| Compound | Symmetry | Case | Method | Result |
|---|---|---|---|---|
| AgCuSnTe3 | P21/m | (010) surface, 6.4 Å film | r²SCAN | electron affinity 4.82 eV |
| AlAsInSb | Pmn21 | (110) surface plane, film thickness 7.5 Å | optB86b-vdW | ionization potential 5.10 eV |
| MnFe6Co | I4/mmm | neutral Co vacancy, 32-atom cell, from the pure elements | r²SCAN | defect formation energy 2.87 eV |
| body-centered cubic metallic silver | - | - | r²SCAN | density of states within about 0.4 eV of the Fermi level 0.288 states/eV per atom |